According to r2SCAN+U, Mn<sub>3</sub>FeP<sub>4</sub>O<sub>16</sub> (Pm) has a C11 of 116 GPa, a C12 of 0.9 GPa, a C13 of 33.5 GPa, a C22 of 173 GPa, a C23 of -10.8 GPa and a C33 of 144 GPa.

At the r2SCAN+rVV10 level, C14H10BrNS (P-1) shows a C44 of 7.1 GPa, a C55 of 8.6 GPa, a C66 of 6.5 GPa, a C14 of -0.3 GPa, a C15 of -1.1 GPa and a C16 of 1.2 GPa.

According to r2SCAN, Ag<sub>2</sub>GeS<sub>3</sub> (P2<sub>1</sub>/c) has a C44 of 15.2 GPa, a C55 of 13.9 GPa, a C66 of 12.4 GPa, a C15 of 3.9 GPa, a C25 of 4.0 GPa and a C35 of 1.1 GPa.

At the r2SCAN level, Mn<sub>2</sub>B<sub>3</sub> (Cmcm) shows a C11 of 246 GPa, a C12 of 63.1 GPa, a C13 of 58.8 GPa, a C22 of 448 GPa, a C23 of 85.0 GPa and a C33 of 513 GPa.

At the r2SCAN+rVV10 level, AlPSe (P2<sub>1</sub>/m) shows a C46 of -9.3 GPa.

At the r2SCAN+U level, Ni2CrO2(BO3) (Pbam) shows a C11 of 352 GPa, a C12 of 139 GPa, a C13 of 125 GPa, a C22 of 413 GPa, a C23 of 104 GPa and a C33 of 305 GPa.

At the r2SCAN+U level, TiScO<sub>3</sub> (R-3) shows a C11 of 333 GPa, a C12 of 158 GPa, a C13 of 132 GPa, a C33 of 262 GPa, a C44 of 35.9 GPa and a C14 of 5.7 GPa.

At the r2SCAN+rVV10 level, TaZrTe<sub>4</sub> (P-3m1) shows a C11 of 86.3 GPa, a C12 of 17.0 GPa, a C13 of 13.0 GPa, a C33 of 39.3 GPa, a C44 of 16.4 GPa and a C14 of -6.1 GPa.

According to r2SCAN+rVV10, HfTe3 (Cmcm) (remark: elastically unstable) has a C11 of 128 GPa, a C12 of 9.1 GPa, a C13 of 16.8 GPa, a C22 of 44.3 GPa, a C23 of 15.1 GPa and a C33 of 88.4 GPa.

At the r2SCAN level, cubic Laves phase Ru<sub>2</sub>La (remark: elastically unstable) shows a C11 of 134 GPa, a C12 of 145 GPa and a C44 of 8.2 GPa.

At the r2SCAN+rVV10 level, Y<sub>6</sub>LaTe<sub>8</sub> (Fm-3m) shows a C11 of 146 GPa, a C12 of 14.6 GPa and a C44 of 20.2 GPa.

At the r2SCAN level, Ca5Pt2In (I4/mcm) shows a C11 of 64.5 GPa, a C12 of 39.7 GPa, a C13 of 28.1 GPa, a C33 of 59.4 GPa, a C44 of 25.5 GPa and a C66 of 31.6 GPa.

At the r2SCAN+rVV10 level, O<sub>2</sub>SnF<sub>5</sub> (C2) shows a C11 of 34.3 GPa, a C12 of 5.3 GPa, a C13 of 16.7 GPa, a C22 of 175 GPa, a C23 of 6.7 GPa and a C33 of 40.8 GPa.

According to r2SCAN, Ga<sub>2</sub>Pt<sub>8</sub>As (P4/mmm) has a C11 of 301 GPa, a C12 of 197 GPa, a C13 of 182 GPa, a C33 of 298 GPa, a C44 of 86.8 GPa and a C66 of 100 GPa.

According to r2SCAN, Mn<sub>4</sub>GeAs<sub>3</sub> (Pmm2) has a C44 of 65.7 GPa, a C55 of 34.1 GPa and a C66 of 65.5 GPa.

At the r2SCAN level, ScZr2Ir2 (Cmcm) shows a C44 of 71.1 GPa, a C55 of 60.5 GPa and a C66 of 74.6 GPa.